Computed values

1. In<sub>3</sub>AuZr<sub>2</sub> (#166): WC enthalpy of formation -0.29 eV/atom
2. Sn<sub>4</sub>Se<sub>3</sub>SC<sub>4</sub>N<sub>4</sub>F<sub>4</sub> (#6), (001) biaxial strain, ε = -1.5%: DFT-HSE06 calculated lowest direct bandgap 3.638 eV